First-principles data

Crystal & System & Theory & Remark & Average adatom–adatom binding energy per atom of the cluster, isolated-adatom reference (positive = attractive) [eV] & Detachment energy of one atom to an isolated adatom [eV] \\
\hline
Ti_3 cluster supported on a MoS2 monolayer & most stable configuration found, no reaction with the surface & rev-vdW-DF2 & the same calculation in r2SCAN+rVV10 missed its lab check; the intact adatom is only metastable; rests on an intact structure that is metastable against reacting with the surface & 1.26 & 2.73 \\